First-principles data

[DFT (r2SCAN)] low-density a-InGaZnO4 (ρ = 5.53 g/cm³), O atom (bonded to 2 In and 2 Zn; to 2 In and 1 Zn without the defect; 3.68 Å from the defect) at interstitial H (charge -1; as a hydroxyl; nearest metals Ga at 2.3 Å, Zn at 2.4 Å, Zn at 2.7 Å, Ga at 2.8 Å and In at 2.9 Å) (remark: not checked against measurements; a learned potential made the glass; metals trap two of the electrons, and in HSE06 such forms are almost never as stable as charge +1; without the cell's charged background, about 0.2 eV higher per unit of positive charge; with the core hole its sign may differ): initial-state contribution to the O 1s binding energy shift from the average over O atoms in the defect-free film = 0.34 eV, ΔE_B(O 1s, initial state) with respect to the same site in the defect-free cell = 0.75 eV